Calculations on Au_Mg in MgO (charge +3, atom: Mg with 6 O at 2.03 to 2.17 Å, 3.1 Å from the defect) with DFT (r2SCAN) yield a ground-state partial charge on magnesium from Bader analysis of 1.67 e and a Mg Bader charge variation ΔQ with respect to the perfect lattice of 0.00 e. With DFT (r2SCAN), we obtain for the (Mg_Sc + Zr_Sc) complex in cubic Sc2O3 (charge 0, on the Sc site with 6 O at 2.12 Å and the Sc site with 6 O at 2.08 to 2.16 Å, atom: Mg with 6 O at 2.09 to 2.17 Å, part of the defect) a ground-state partial charge on magnesium from Bader analysis of 1.70 e.